Relaxed structures from a DFT study of B on Si's site next to C on N's site in Si2N2O (Cmc21)

They can include metastable forms, forms that only their symmetry keeps from distorting, and reference structures, such as a clean host or a free molecule. Many lattices were held, and may come from another functional. Learned potentials proposed many of the starting structures, and made any amorphous part.

A supercell with the defect (1 B, 1 C, 63 N, 32 O and 63 Si atoms), relaxed in r2SCAN:
160
Lattice="4.4423 8.2515 -9.7118 -4.4423 -8.2515 -9.7118 -13.327 -2.7505 0" pbc="T T T"
N -1.944 -0.677 -18.67
Si -11.749 -3.579 -16.994
Si -10.457 -0.82 -17.001
Si -7.307 -0.804 -16.993
Si -1.57 -0.826 -16.998
O -8.883 -1.132 -16.755
O -13.323 -3.899 -16.745
N -11.372 -2.069 -16.244
N -6.39 -2.057 -16.241
N -2.494 -2.069 -16.242
N -6.942 0.7 -16.24
N -1.945 0.685 -16.246
Si -10.451 -4.686 -14.562
Si -7.3 -4.673 -14.573
Si -11.742 -1.916 -14.576
Si -6.016 -1.913 -14.569
Si -2.869 -1.924 -14.57
Si -10.464 0.839 -14.574
Si -7.312 0.84 -14.57
Si -1.568 0.825 -14.572
O -8.878 -4.37 -14.301
O -4.441 -1.591 -14.323
O 0.009 1.137 -14.325
O -8.89 1.161 -14.33
N -10.816 -6.198 -13.805
N -11.364 -3.426 -13.809
N -6.387 -3.425 -13.819
N -2.505 -3.435 -13.815
N -10.829 -0.673 -13.815
N -6.943 -0.673 -13.815
N -1.934 -0.687 -13.812
N -6.383 2.068 -13.798
N -2.483 2.065 -13.806
Si -7.26 -6.338 -12.162
Si -10.387 -6.405 -12.146
Si -6.031 -3.578 -12.141
Si -2.886 -3.58 -12.144
Si -11.766 -3.525 -12.144
Si -10.454 -0.803 -12.143
Si -7.312 -0.816 -12.143
Si -1.575 -0.838 -12.136
Si -6 1.923 -12.131
Si -2.853 1.921 -12.133
Si -1.575 4.684 -12.135
Si 1.571 4.686 -12.138
O -8.825 -6.725 -11.941
O -13.314 -3.938 -11.888
O -4.458 -3.906 -11.895
O -8.886 -1.133 -11.896
O -4.426 1.59 -11.884
O -0.002 4.369 -11.884
N -15.283 -7.567 -11.39
N -11.379 -7.563 -11.374
N -6.966 -4.823 -11.404
N -11.37 -2.05 -11.386
N -6.407 -2.071 -11.39
N -2.517 -2.066 -11.387
N -10.832 0.694 -11.385
N -6.934 0.686 -11.379
N -1.912 0.681 -11.386
N -6.367 3.437 -11.379
N -2.493 3.436 -11.382
N 1.946 6.193 -11.385
C -10.837 -4.851 -11.215
Si -7.469 -4.686 -9.755
Si -16.21 -10.168 -9.704
Si -14.895 -7.423 -9.719
Si -11.728 -7.369 -9.683
Si -6.027 -7.407 -9.706
O -9.077 -4.401 -9.699
Si -11.699 -2.007 -9.686
Si -6.07 -1.947 -9.711
Si -2.897 -1.935 -9.711
Si -10.465 0.815 -9.708
Si -7.317 0.832 -9.709
Si -1.544 0.812 -9.706
Si -6.009 3.579 -9.706
Si -2.857 3.579 -9.708
Si -1.576 6.348 -9.706
Si 1.575 6.329 -9.711
B -10.552 -4.722 -9.624
O -13.322 -7.1 -9.492
O -4.484 -1.681 -9.455
O 0.04 1.067 -9.454
O -8.892 1.152 -9.469
O 0.002 6.656 -9.473
O -4.454 -7.084 -9.431
O -4.433 3.885 -9.449
N -15.271 -8.931 -8.961
N -7.005 -6.18 -8.975
N -10.847 -6.1 -8.951
N -11.318 -3.523 -8.963
N -6.541 -3.44 -8.962
N -2.492 -3.435 -8.962
N -10.818 -0.705 -8.96
N -6.951 -0.677 -8.954
N -1.979 -0.686 -8.959
N -6.392 2.072 -8.952
N -2.456 2.073 -8.959
N -6.939 4.822 -8.956
N -1.95 4.837 -8.956
N 1.94 4.815 -8.958
N -11.362 -8.898 -8.949
Si -10.465 -6.299 -7.297
Si -7.334 -6.334 -7.289
Si -11.737 -3.608 -7.308
Si -6.066 -3.587 -7.308
Si -2.895 -3.581 -7.297
Si -10.461 -0.838 -7.283
Si -7.317 -0.826 -7.281
Si -1.571 -0.843 -7.293
Si -6.007 1.919 -7.284
Si -2.854 1.921 -7.29
Si -1.577 4.686 -7.285
Si 1.571 4.673 -7.284
O -13.325 -3.918 -7.06
O -4.479 -3.9 -7.113
O -4.431 1.598 -7.056
O -8.899 -6.661 -7.025
O -8.887 -1.142 -7.019
O -0.005 4.358 -7.038
N -15.298 -7.569 -6.53
N -10.823 -4.817 -6.5
N -6.957 -4.829 -6.524
N -11.384 -2.084 -6.54
N -6.399 -2.076 -6.531
N -2.514 -2.074 -6.534
N -10.836 0.677 -6.532
N -6.931 0.68 -6.525
N -1.934 0.674 -6.538
N -6.382 3.429 -6.522
N -2.501 3.437 -6.536
Si -11.743 -1.936 -4.867
Si -6.021 -1.926 -4.859
Si -2.876 -1.919 -4.86
Si -10.462 0.825 -4.86
Si -7.315 0.824 -4.856
Si -1.556 0.818 -4.87
Si -10.45 -4.676 -4.842
Si -7.308 -4.679 -4.848
O -8.876 -4.357 -4.582
O -4.45 -1.589 -4.615
O 0.013 1.137 -4.615
O -8.886 1.161 -4.615
N -11.367 -3.43 -4.09
N -6.383 -3.433 -4.098
N -2.508 -3.428 -4.101
N -10.829 -0.685 -4.107
N -6.951 -0.684 -4.095
N -1.941 -0.683 -4.103
N -2.462 2.072 -4.119
Si -11.746 -3.581 -2.423
Si -10.478 -0.826 -2.429
Si -7.336 -0.83 -2.424
Si -1.555 -0.832 -2.431
O -13.315 -3.933 -2.188
O -8.904 -1.147 -2.173
N -11.405 -2.063 -1.668
N -6.398 -2.056 -1.668
N -1.897 0.687 -1.679
